Compound  Space group  Case  Method  γ_surf [J m-2]
AlPO4  I-4, No. 82  (130) slab  DFT (r2SCAN)  0.45